First-principles data

According to r2SCAN+rVV10, Ba$_{3}$GdTiS$_{6}$ (R$\bar{3}$c) has a mean Bader basin volume (Ba) of 26.1 Å³, a mean Bader basin volume (Gd) of 17.7 Å³, a mean Bader basin volume (Ti) of 9.8 Å³ and a mean Bader basin volume (S) of 29.7 Å³.
According to r2SCAN+U, Li$_{2}$NiSn(PO$_{4}$)$_{2}$ (P2$_{1}$/m) has an energy of formation of -2.20 eV per atom.